Calculated properties

With PET-OMAD-S (machine-learned potential), we obtain for Sc$_{4}$Ag$_{4}$Te$_{7}$Se (space group R3m, rhombohedral) (remark: without LO-TO splitting) a top zone-centre optical mode of 239 cm⁻¹.
With DFT-LDA, we obtain for gray As (+2.4% biaxial strain parallel to (0001), zero out-of-plane strain) (remark: without LO-TO splitting) a top zone-centre optical mode of 226 cm⁻¹. As measured, unstrained As (R-3m) has a highest zone-centre phonon of 257 cm⁻¹ (A1g mode, crystalline As, Raman spectroscopy).
Calculations on GePBr (space group P6$_{3}$mc, hexagonal) (under 3 GPa) with CHGNet 0.3.0+D3(BJ) (machine-learned potential) (remark: without LO-TO splitting) yield a top zone-centre optical mode of 295 cm⁻¹.
With rVV10, we obtain for C$_{4}$Br$_{4}$S$_{3}$ (space group P$\bar{1}$, triclinic) (remark: without LO-TO splitting) a top zone-centre optical mode of 1360 cm⁻¹.
With PET-MAD-S 1.6 (machine-learned potential), we obtain for CdZrN$_{2}$ (space group I4$_{1}$/amd, tetragonal) (remark: without LO-TO splitting) a top zone-centre optical mode of 511 cm⁻¹.
With PET-OMat-S (machine-learned potential), we obtain for MnZrO3 (space group R3c) (remark: without LO-TO splitting) a top zone-centre optical mode of 710 cm⁻¹.
Calculations on MnPd$_{2}$Al$_{4}$ (space group R$\bar{3}$m, rhombohedral) with SevenNet-0 (machine-learned potential) (remark: without LO-TO splitting) yield a top zone-centre optical mode of 304 cm⁻¹.
Calculations on Ta$_{2}$Mn$_{4}$GeSi (space group P4/mmm, tetragonal) with HSE06 hybrid DFT (remark: doubtful: it relaxed to a cell whose proportions differ from the given one's by over 8%; without LO-TO splitting) yield a top zone-centre optical mode of 271 cm⁻¹.